{"formula": "ZnHg₃Se₄", "sg": "#215", "xc": "DFT (LDA)", "mixing energy relative to ZnSe and HgSe in the F4̄3m structure [meV/atom]": 10.83}
{"formula": "Zn3HgSe4", "sg": "P-43m", "xc": "BEEF-vdW", "mixing energy relative to ZnSe and HgSe in the F4̄3m structure [meV/atom]": 17.25}